First-principles data

r²SCAN with half a core hole run on amorphous InGaZnO4 of low density (5.24 g/cm³), O atom (neighbours Zn at 1.95 Å (which has 4 O), In at 2.05 Å (5 O), In at 2.07 Å (5 O)), defect-free, quenched sample 1, 1 eV broadening, energy scale calibrated to ZnO's measured peak (remark: not checked against measurements; a learned potential made the glass) finished: maximum cross-section σ_max of the 1st of 4 O K-edge absorption peaks = 0.95 Mb, O K-edge XAS intensity at the top of peak 2 of 4 (as a cross section) = 0.80 Mb, O K-edge XAS peak height (absolute cross section, 3rd of 4 peaks) = 0.80 Mb, cross section at the 4th of 4 maxima in the O K-edge XANES = 0.86 Mb